Simulation summary

| formula | space group | system | method | result |
|---|---|---|---|---|
| orthorhombic V2O5 | Cmcm | point defect F_O, 8f site at (0, 0.04, 0.12) | r²SCAN+rVV10 with HSE06 band edges | (0/+1) level relative to the valence band maximum 2.61 eV; donor ionization energy (0/+1) 1.09 eV |
| Y0.9Sc0.1VO4 | I4_1/a | random solid solution | HSE06 | calculated band gap with SOC 4.30 eV |